Calculated properties

Mg3ZnZr4Rh4 in I4mm
functional: DFT-LDA
density of states within about 0.4 eV of the Fermi level: 0.635 states/eV per atom

Co5Si in Amm2
functional: AM05
density of states within about 0.4 eV of the Fermi level: 1.227 states/eV per atom
spin polarisation near the Fermi level: -53.57 %
largest spin moment on one atom: 1.351 μB

InGeGaTe3 in C2
functional: SCAN+rVV10
density of states within about 0.4 eV of the Fermi level: 0.381 states/eV per atom

IrRh2Te3S6 in C2/m
functional: HSE06 hybrid DFT
density of states within about 0.4 eV of the Fermi level: 0.232 states/eV per atom

Sc3Ag2Ir in P-3m1
functional: r2SCAN meta-GGA
density of states within about 0.4 eV of the Fermi level: 0.635 states/eV per atom

Ti3Fe2Zn in P4/mmm
functional: HSE06 hybrid DFT
density of states within about 0.4 eV of the Fermi level: 0.258 states/eV per atom

TiCo5 in Cmmm
functional: r²SCAN+rVV10
remark: doubtful
density of states within about 0.4 eV of the Fermi level: 0.712 states/eV per atom
spin polarisation near the Fermi level: -56.47 %
largest spin moment on one atom: 1.777 μB

RuRh2In2Ga in I4/mmm
functional: HSE06 hybrid DFT
density of states within about 0.4 eV of the Fermi level: 0.211 states/eV per atom
shear modulus (Hill average): 83.36 GPa
Young's modulus (Hill average): 217.9 GPa
highest zone-centre vibration of the computed cell: 240.4 cm⁻¹
energy of mixing from RuRh2Ga3 and RuRh2In3 in the P4/mmm structure: 41.38 meV/atom
Poisson's ratio (Hill average): 0.307

VHfWC3 in P-3m1
functional: HISS+SOC
density of states within about 0.4 eV of the Fermi level: 0.301 states/eV per atom

antiperovskite Sc3AlC
functional: GGA-PBEsol
remark: doubtful: the average over energy may be far from the value at the Fermi level itself, and can even change the other way
density of states within about 0.4 eV of the Fermi level: 0.452 states/eV per atom

Au6TeSe6 in R-3m
functional: r²SCAN+SOC
density of states within about 0.4 eV of the Fermi level: 0.427 states/eV per atom

V3Ag2 in Fmmm
functional: WC
density of states within about 0.4 eV of the Fermi level: 0.839 states/eV per atom

ScInSnAl in P-1
functional: r2SCAN meta-GGA
density of states within about 0.4 eV of the Fermi level: 0.420 states/eV per atom

Hf2ZrTe4SSe in Cm
functional: BEEF-vdW
density of states within about 0.4 eV of the Fermi level: 0.239 states/eV per atom
energy of mixing from Hf2ZrS5Se and Hf2ZrTe5Se in the Cm structure: 7.032 meV/atom

Pb4Zn2Se5Te in P-3m1
functional: r²SCAN+SOC
density of states within about 0.4 eV of the Fermi level: 0.075 states/eV per atom

Nb2MoW in Ama2
functional: r2SCAN meta-GGA
density of states within about 0.4 eV of the Fermi level: 0.924 states/eV per atom
highest zone-centre vibration of the computed cell: 261.6 cm⁻¹
energy of mixing from Nb3W and Mo3W in the Pm-3n structure: -21.70 meV/atom